DFT results

[PBE] HfNbC₂ (P4/mmm, #123): average volume per atom = 12 Å³/atom